Computed values

CaMg2Zn6 [P6/mmm, no. 191]
functional: r²SCAN
energy of formation: -0.13 eV/atom

SrAu6In4 [P-6, no. 174]
functional: r²SCAN
states at Fermi level with spin-orbit coupling: 0.39 per eV per atom

La3Pd2Ga9 [Immm]
functional: r²SCAN
resistivity times mean free path along worst axis: 39.1 ×10⁻¹⁶ Ω m²

Sc2NiIr3Si4 [P-4m2, no. 115]
functional: r²SCAN
remark: metallic, and in good metals electrons carry most of the heat
bulk over shear modulus: 3.26
longitudinal sound speed: 5.40 km/s
transverse sound speed: 2.52 km/s
mean sound speed: 2.84 km/s
Debye temperature: 340 K
minimum lattice thermal conductivity: 0.94 W/(m K)

CeThPu2P4 [P2/m, no. 10]
functional: r²SCAN
energy above hull: 0.0 meV/atom
cohesive energy: 5.41 eV/atom
density: 8.32 g/cm³
formation energy with spin-orbit coupling: -1.667 eV/atom

Ag2MnO2(PO4) [C2/m]
functional: HSE
computed least direct gap: 0.85 eV

NiIr2Zn [Cm]
functional: r²SCAN
mean Bader basin volume (Ni): 10.6 Å³
mean Bader basin volume (Ir): 16.0 Å³
mean Bader basin volume (Zn): 10.1 Å³

CuZnS2 [R3m, no. 160]
functional: r²SCAN
energy of formation: -0.59 eV/atom

AgNiCo3O8 [C2/m, no. 12]
functional: r²SCAN+U
electrons per atom (filled shells, Ag 4d): 9.5
band centre from the valence band top (filled shells, Ag 4d): -2.94 eV
electrons per atom (filled shells, Ni 3d): 8.1
band centre from the valence band top (filled shells, Ni 3d): -3.61 eV
electrons per atom (filled shells, Co 3d): 7.0
band centre from the valence band top (filled shells, Co 3d): -3.55 eV

Sr3Ag2Sb3 [Cmcm, no. 63]
functional: r²SCAN+rVV10
plasma frequency: 1.85 eV
rms Fermi velocity: 3.65 ×10⁵ m/s
resistivity times mean free path: 54.8 ×10⁻¹⁶ Ω m²
lowest plasma frequency: 1.49 eV
highest plasma frequency: 2.26 eV
resistivity times mean free path along best axis: 36.0 ×10⁻¹⁶ Ω m²

Sr4CaF10 [I4/m]
functional: r²SCAN
bulk over shear modulus: 2.12
longitudinal sound speed: 5.51 km/s
transverse sound speed: 2.97 km/s
mean sound speed: 3.31 km/s
Debye temperature: 394 K
minimum lattice thermal conductivity: 1.0 W/(m K)

Ca3Ag3Sb2P [P-62m, no. 189]
functional: HSE
computed band gap: 0.00 eV

Y5Al2Se2 [Cmce, no. 64]
functional: r²SCAN
computed band gap: 0.00 eV

CsPrCr2O8 [P-3m1, no. 164]
functional: HSE
remark: 4f levels left out
computed band gap: 4.10 eV

Li3Cu2Br6 [R-3m, no. 166]
functional: HSE
computed gap of one spin: 4.70 eV

Mg4MnTe4Se [I-4, no. 82]
functional: r²SCAN+rVV10
hole mass (in the ab plane): 3.7 m_e
hole mass (along c): 1.9 m_e

Cs6H3ClF2 [C2/m]
functional: r²SCAN+rVV10
field gradient Vzz (Cl): 0.34 ×10²¹ V/m²
field gradient's asymmetry (Cl): 0.10
quadrupole coupling size (Cl): 0.675 MHz
highest NQR line (Cl): 0.338 MHz
field gradient Vzz (F): -0.124 ×10²¹ V/m²
field gradient's asymmetry (F): 0.32

MgOsO4 [Cmmm]
functional: r²SCAN
mean Bader basin volume (Mg): 4.7 Å³
mean Bader basin volume (Os): 10.4 Å³
mean Bader basin volume (O): 12.5 Å³

mercuric chromate [P21/c, no. 14]
functional: r²SCAN
hole mass (at 4° from a): 0.97 m_e
hole mass (along b): 2.1 m_e
hole mass (at 4° from the normal to the ab plane): 17 m_e

Zr6ZnSn2 [P-62m, no. 189]
functional: r²SCAN
electrons per atom (filled shells, Sn 5p): 3.1
band centre from the Fermi level (filled shells, Sn 5p): -2.41 eV

SnTe2 [P21/m]
functional: r²SCAN+rVV10
bulk modulus: 25 GPa

La7SbP5 [Cmcm, no. 63]
functional: r²SCAN+rVV10
mean Bader basin volume (La): 24.7 Å³
mean Bader basin volume (Sb): 47.1 Å³
mean Bader basin volume (P): 32.7 Å³

Ca2NiAsN [P4/mmm, no. 123]
functional: r²SCAN
mean interband ε2 from 800 to 2500 nm: 6.3

Cs2PdPt3O6 [R-3m, no. 166]
functional: r²SCAN
electrons per atom (filled shells, O 2p): 4.9
band centre from the valence band top (filled shells, O 2p): -5.03 eV

Li3Mg2RuO6 [C2/m], 99Ru Mössbauer spectrum
functional: r²SCAN
isomer shift against Ru metal (Ru): 0.08 mm/s
quadrupole coupling (Ru): 0.06 mm/s
field gradient Vzz (Ru): 0.73 ×10²¹ V/m²
field gradient's asymmetry (Ru): 0.75

Li3Co(BO3)2 [P-1, no. 2]
functional: HSE
computed band gap: 3.08 eV

KCdGeP2 [P-1, no. 2]
functional: r²SCAN+rVV10
hole mass (at 15° from the normal to the ab plane): 0.47 m_e
hole mass (at 11° from b): 1.3 m_e
hole mass (normal to the bc plane): 44 m_e

Sc4SnC2As [P-6m2, no. 187]
functional: r²SCAN
states at Fermi level with spin-orbit coupling: 0.20 per eV per atom

HgCd(CO3)2 [C2/c]
functional: HSE
computed band gap: 3.21 eV

Zn7(SO4)2(OH)10 [P-1, no. 2]
functional: r²SCAN
mean Bader basin volume (Zn): 9.7 Å³
mean Bader basin volume (H): 2.0 Å³
mean Bader basin volume (S): 3.5 Å³
mean Bader basin volume (O): 14.5 Å³

KGeSb [R3m, no. 160]
functional: r²SCAN+rVV10
volume: 31.5 Å³/atom

Ba3Al3As5 [R-3c, no. 167]
functional: r²SCAN+rVV10
bulk modulus: 40 GPa